crystal	symmetry	system	theory	remark	result
bare TiN(100)	-	reaction [C6H6N]* + TiCl4 → Cl* + [C6H6N]TiCl3 at a full inhibitor layer of aniline (bound by aniline → C6H6N* + ½ H2; 4.5 per nm²), 1.78 nm² cell, gas at 10 Pa	transition-state theory on r2SCAN+rVV10	not checked against measurements; from a constrained structure, not a true saddle; the true top may be higher; with estimated vibrations	log10 of the reaction probability per collision (250 °C) -24.2
SiO2 on Si(001)	-	O atom (bonded to 1 B at 1.37 Å and 1 Si at 1.61 Å with an angle of 129°; bonded to the added B; 4.2 Å into the amorphous SiO2 from the interface) at a Si dangling bond (backed by three O) with B in place of the Si (charge 0; 3.3 Å into the amorphous SiO2 from the interface) in a stack	PBEsol ΔSCF on HSE06 geometries	atoms' shifts narrowly missed their lab check; one small model of the interface	core-level O 1s binding-energy shift (relative to the same atom without the defect) 0.25 eV; initial-state part of the O 1s shift (relative to the same atom without the defect) 0.13 eV; final-state (screening) part of the O 1s shift (relative to the same atom without the defect) 0.12 eV
hydroxylated monoclinic HfO2(-111), with 2.3 terminal OH and 2.3 bridging OH per nm²	-	etch step HF(g) → F (on 1 Hf) + H (on 1 O) (HF splitting its H-F bond, starting over Hf and O), 1.31 nm² cell	r2SCAN+rVV10	not checked against measurements; no saddle was found	activation barrier (from the start of the path) 0.00 eV
surface-bound SiHCl2 on silicon-terminated tetragonal MoSi2(112)	-	-	rev-vdW-DF2	some starts fell apart, so it may be short-lived	shortest bond from adsorbate Si to surface Si 2.34 Å; Cl-Si bond length within the adsorbate 2.08 Å; Si-H bond length within the adsorbate 1.49 Å
clean RuAl(110)	-	surface Al atom (bonded to 6 Ru and 2 Al, and to Mo of the adsorbate; 0.3 Å below the adsorbate-free surface's top heavy atom) beside intact adsorbed MoCl5, coverage 1.00 × 10¹⁴ cm⁻²	PBEsol ΔSCF on r2SCAN+rVV10 geometries	its lab check passed, but had no case like this; at best metastable, as a reacted form is lower	core-level Al 2p3/2 binding-energy shift (relative to the substrate's own line) -0.17 eV
clean (111) facet of Cu	-	bis(ethylcyclopentadienyl)ruthenium adsorbed on a full inhibitor layer of pyridine (bound by pyridine → C5H4N* + ½ H2; 4.7 per nm²), surface cell area 1.48 nm²	r2SCAN+rVV10	-	shortest distance from the molecule's Ru to an inhibitor's H 3.03 Å; height of the precursor's Ru above the undisturbed layer's top heavy atom 3.4 Å; net Bader charge of the adsorbed molecule 0.02 e
α-cristobalite SiO2(101) with 4.9 single silanols per nm²	-	etch step (*O)3SiF + CH3F(g) → (*O)2SiF2 + *OCH3 (CH3F breaking the Si-O back bond), 1.63 nm² cell	HSE06-D3(BJ)//r2SCAN+rVV10 with a ωB97M-V cluster correction	not checked against measurements	adsorption energy before reaction (negative if bound) -0.41 eV; reaction energy (from the separated reactants to the product) 0.23 eV
Bi/Ta-substituted TiO2 with the α-PbO2 crystal structure (1 Ti-site Bi and 1 Ti-site Ta per 8 f.u.)	-	lowest in energy of the arrangements tried, cell shape and volume relaxed	DFT (PBEsol)	the same calculation in r2SCAN+rVV10 missed its lab check; the α-PbO2-type cell is partly reconstructed; these methods wrongly put other TiO2 phases below rutile; the α-PbO2-type cell's phonons weren't tested	energy relative to the rutile phase -72.9 meV per formula unit
HfZrO4 (HZO)	Pc	v_O-v_O pair, polar orthorhombic phase, Hf and Zr in alternate (001) planes, charge -1, spin 1/2, on the O site with 2 Hf and 2 Zr at a mean 2.19 Å and the O site with 2 Hf and 2 Zr at a mean 2.19 Å, about C1 symmetry, nucleus: Zr with 6 O at 2.07 to 2.24 Å, 3.4 Å from the atom with the most spin	PBEsol on HSE06 geometries	not checked against measurements; this charge is never the stable one	quadrupole coupling eQVzz/h of ⁹¹Zr -34.5 MHz
β-Si3N4(0001) terminated with 6.0 NH2 and 6.0 NH groups per nm²	-	reaction Hf-N-H* + Si2Cl6 → Hf-N-Si(SiCl3)Cl2* + HCl (next cycle's ligand exchange; following N-H* + HfCl4 → N-HfCl3* + HCl and then N-HfCl3* + NH3 → N-HfCl2(NH2)* + HCl and then N-HfCl2(NH2)* + NH3 → N-HfCl(NH2)2* + HCl and then N-HfCl(NH2)2* + NH3 → N-Hf(NH2)3* + HCl; the grafted Hf is bonded to one N and two NH2 of the surface; SiCl3 = trichlorosilyl), 1.50 nm² supercell	RPBE//r2SCAN+rVV10	not checked against measurements; the by-product is still bonded	reaction energy (from the separated reactants to the adsorbed products, before desorption) 0.58 eV; desorption energy of the gaseous product -0.35 eV
β-Ga2O3 (space group C2/m) doped with 6.3×10²⁰ cm⁻³ Si substituting for 1.67% of the Ga	-	ordered array of neutral impurities, 4 nearest-neighbor O, pure host's r2SCAN lattice, spin-orbit coupling neglected	r2SCAN meta-GGA	not checked against measurements	shift of the valence band edge on doping (aligned at the host's cores) -0.019 eV; spectral weight kept by the valence band edge 97 %; share of the valence band edge on Si 0.0 %; shift of the conduction band edge on doping (aligned at the host's cores) -0.026 eV; spectral weight kept by the conduction band edge 100 %; share of the conduction band edge on Si 0.4 %
polar orthorhombic (Pca21) ZrO2 with Y on 6.25% of the cation sites and compensating vacancies on 1.56% of the O sites	-	(111) film at -2% biaxial strain, one quasi-random Zr30Y2O63 cell, single domain, axis 1 the long one and 3 along the polarization as counted from fluorite	DFT-LDA	not checked against measurements	piezoelectric constant d33,f of a clamped film (along its normal) -3.46 pm/V
HfO2:Ba (Pca2₁, 3.12% cation-site substitution, 1.56% of O sites vacant for charge balance)	-	(111) epitaxial film, -1% biaxial strain, alloy modeled by one Hf31BaO63 SQS	r2SCAN+rVV10	-	mean Bader charge of Ba 1.52 e; mean Bader charge of Hf 2.72 e; mean Bader charge of O -1.36 e
gaseous Ir(MeCp)(CO)2	-	name: dicarbonyl(methylcyclopentadienyl)iridium	binary-encounter-Bethe (BEB) theory on Hartree-Fock orbitals with an ωB97M-V threshold	not checked against measurements; Hartree-Fock's electronic state may differ from DFT's	electron-impact ionization rate coefficient (Maxwellian electrons, kT = 2 eV) 8.7e-16 m³/s; electron-impact ionization rate coefficient (Maxwellian electrons, kT = 3 eV) 5.4e-15 m³/s; electron-impact ionization rate coefficient (Maxwellian electrons, kT = 5 eV) 3.1e-14 m³/s; electron-impact ionization rate coefficient (Maxwellian electrons, kT = 10 eV) 1.5e-13 m³/s
Pca2₁ Hf0.5Zr0.5O2 with Gd on 12.5% and Ta on 12.5% of the cation sites	-	no applied stress, random alloy modelled by one Hf12Zr12Gd4Ta4O64 SQS, single-domain, axis convention: 1 the longest axis, 3 parallel to P on the fluorite-referenced branch	DFT-LDA	not checked against measurements	elastic constant C11 381 GPa; elastic constant C22 387 GPa; elastic constant C33 355 GPa; elastic constant C23 132 GPa; elastic constant C13 123 GPa; elastic constant C12 160 GPa
Ge (germanium)	-	H_i-H_i pair, at the measured lattice, charge 0, Cs symmetry, local vibrational mode: the 3rd highest of 4, mainly a rattling of the whole H2 molecule	HSE06 hybrid DFT	the cell may be too small	harmonic wavenumber (64-site cell, one k-point) 746 cm-1
TiSi	Pnma	randomly placed Ti atoms on Si sites, 3.1 per 100 lattice sites, or 6% of the Si sites	DFT (PBEsol)	-	shortest distance from Si to the nearest Si 2.35 Å; shortest distance from Si to the nearest Ti 2.44 Å; shortest distance from Ti to the nearest Ti 2.52 Å
amorphous mixed oxide of indium, gallium and zinc in the atomic proportions 1:1:2	-	Zn atom (bonded to 5 O; to 4 O without the defect; 2.92 Å from the defect) at interstitial H (charge +1; as a hydroxyl; nearest metals Zn at 2.5 Å, Zn at 2.6 Å, Zn at 2.6 Å, Zn at 2.9 Å and Zn at 3.0 Å)	r2SCAN meta-GGA	not checked against measurements; a learned potential made the glass; includes a lasting rearrangement of the glass; without the cell's charged background, about 0.2 eV higher per unit of positive charge; with the core hole its sign may differ	initial-state Zn 1s binding-energy shift (relative to its element's mean in the defect-free film) 0.09 eV; initial-state Zn 1s binding-energy shift (relative to the same atom without the defect) -0.20 eV
aqueous Si(OSiH3)(OH)2-OSiH3 + HF reaction (Si–O cleavage, SiO2 cluster model)	-	with 2 extra explicit water molecules and 1 M etchant, via an associative route	DLPNO-CCSD(T)/CBS//B3LYP-D4 plus ωB97M-V/SMD solvation	this method missed its lab check; in ωB97M-V/SMD it lies below a neighboring minimum, so is no barrier from that side	Gibbs energy of the second transition state relative to the separated reactants (H transfer, 25 °C) 57.3 kJ/mol
AlN (aluminum nitride)	-	Pt_Al, neutral defect with 3 unpaired electrons	r2SCAN meta-GGA	-	distance from Pt to N (the 4 nearest N) 2.10 Å; stretching force constant between Pt and N (the 4 nearest N) 6.9 eV/Å²
*CO2 → *CO + *O on Ru(0001) predosed with oxygen to 9.8 atoms nm⁻²	-	supercell area of 1.02 nm²	harmonic transition-state theory on rev-vdW-DF2	this method missed its lab check on clean surfaces' barriers	log10 of the forward rate constant in s⁻¹ (200 °C) 2.9; log10 of the forward rate constant in s⁻¹ (300 °C) 4.3; log10 of the forward rate constant in s⁻¹ (400 °C) 5.2; log10 of the backward rate constant in s⁻¹ (300 °C, per site at unit coverages) 1.6; log10 of the reaction probability per collision from the gas (300 °C, if the layer doesn't block it) -8.2
W(CO)6 adsorbed on Si-terminated tetragonal WSi2(112)	-	-	rev-vdW-DF2	-	shortest bond from adsorbate W to surface Si 2.72 Å; shortest bond from adsorbate C to surface Si 1.85 Å; shortest bond from adsorbate O to surface Si 1.73 Å; longest W-C bond length within the adsorbate 2.32 Å; longest C-O bond length within the adsorbate 1.39 Å
gas-phase reaction Pt(CO)4 → Pt(CO)3 + CO	-	-	ωB97M(2)//PBE0-D3(BJ)	not checked against measurements	bond dissociation enthalpy at 298 K 59.9 kJ/mol
TaC (tantalum monocarbide)	Fm-3m	(100) facet, 15.6 Å thick slab, relaxed (1×1) surface cell, cleaved between planes 2.23 Å apart, both surfaces terminated by Ta and C, Ta atom 0.19 Å below the topmost atom	r2SCAN meta-GGA	-	outward displacement from the bulk site -0.15 Å; lateral displacement from the bulk site 0.00 Å; Bader charge 1.94 e; shortest Ta-C distance 2.05 Å
ZrB2 (zirconium diboride)	P6/mmm	glide on (01-11) with slip vector 1/3[2-1-10], interlayer distance across the slip plane: 1.45 Å	r2SCAN meta-GGA	-	slip vector length 3.167 Å
the gas-phase dissociative electron attachment e⁻ + TiHF2 → TiF2⁻ + H	-	-	r2SCAN-D4//ωB97X-D3(BJ)	not checked against measurements	thermochemical threshold energy at 0 K 1.93 eV
reaction Ni(Me-amd)2* + H* → Ni(Me-amd)* + HMe-amd* on Ni-terminated δ-Ni2Si(100) (axes b < a < c)	-	HMe-amd: N,N'-dimethylacetamidine, Me-amd: N,N'-dimethylacetamidinate	rev-vdW-DF2	the saddle is only one stage's, and another may be higher; the barrier may be far too high, as the path may not begin at the reactant's lowest pose; DFT didn't follow the whole path	Ni-N distance in the transition state (breaking bond) 1.96 Å; N-H distance in the transition state (forming bond) 1.43 Å; magnitude of the transition state's imaginary frequency (rigid slab) 919 cm-1; net Bader charge on the adsorbate in the transition state -0.40 e; zero-point correction to the forward barrier -0.05 eV
polar orthorhombic (Pca21) ZrO2 with Ca on 3.12% of the cation sites and compensating vacancies on 1.56% of the O sites	-	(001) film at +2% biaxial strain, one quasi-random Zr31CaO63 cell, uniform polarization reversal with oxygen crossing the cation planes, through Pbcm	HSE06 on r2SCAN+rVV10 geometries	-	calculated band gap (at the transition state) 4.5 eV
gas-phase negative ion formation via e⁻ + SnHI2 → SnHI + I⁻	-	-	ωB97M-V//ωB97X-D3(BJ)	not checked against measurements	thermochemical threshold energy at 0 K -1.63 eV
an isolated pair of neutral Cu and Mo atoms	-	lowest electronic state found, head-on collision, by centre-of-mass energy	scalar-relativistic LDA	not checked against measurements	distance of closest approach (at 1000 eV) 0.604 Å; distance of closest approach (at 3000 eV) 0.4277 Å
gas-phase dissociation nPrCHO → nPr + HCO	-	parent molecule: butanal	ωB97M-V//ωB97X-D3(BJ)	not checked against measurements	bond dissociation energy at 0 K 3.54 eV
the gas-phase dissociative electron attachment e⁻ + Rh(C2H4) → Rh⁻ + C2H4	-	-	B2GP-PLYP-D3(BJ)//ωB97X-D3(BJ)	not checked against measurements; an atom's spin-orbit lowering may be too small	thermochemical threshold energy at 0 K 0.90 eV